Calculated properties

Formula, Symmetry, Case, Method, Remark, Surface formation energy [J/m2]
(110)-oriented tetragonal Hf2MnIn surface, P4/mmm, 8.9 Å thick film, vdW-DF-cx, doubtful: it includes the strain energy of another functional's geometry, 1.97
(11-20)-oriented rhombohedral Na5HCl4 surface, R-3m, 7.8 Å thick film, PBEsol, -, 0.33
(001)-oriented monoclinic Ni8Ga2Sb surface, C2/m, 10.9 Å thick film, HSE06, doubtful: it includes the strain energy of another functional's geometry, 1.95
(110)-oriented cubic TiIrZn2 surface, F-43m, 10.8 Å thick film, PET-MAD-S 1.6 (machine-learned potential), doubtful: the cell's symmetry or starting geometry may have kept it from a lower structure, 1.70
(311)-oriented cubic CaTl3 surface, Pm-3m, 8.6 Å thick film, r2SCAN, "doubtful: the cells may differ in a second way, such as a distortion that only some of them made, so their differences needn't come from the stated change", 0.50
(110)-oriented monoclinic CuAu2Te4 surface, C2/m, 7.9 Å thick film, BEEF-vdW, doubtful: it includes the strain energy of another functional's geometry, 0.14
(101)-oriented tetragonal Y5PtAu4 surface, P4/mmm, 10.4 Å thick film, PBEsol, -, 1.39
(11-20)-oriented rhombohedral Y4PdCu2Zn surface, R-3m, 9.8 Å thick film, SevenNet-l3i5 (machine-learned potential), -, 0.67
InSn3, I4/mmm, "(100) surface, 9.3 Å film", PET-MAD-S 1.6 (machine-learned potential), -, 0.33
(100)-oriented tetragonal AgCd2AlSe4 surface, I-42m, 15.0 Å thick film, PET-MAD-S 1.6 (machine-learned potential), -, 0.58
(100)-oriented orthorhombic BeCdSe2 surface, Pna2_1, 6.7 Å thick film, HSE06, -, 0.32
CaZn3Al, I4mm, "(100) surface, 4.2 Å film", LDA, doubtful: it includes the strain energy of another functional's geometry, 1.05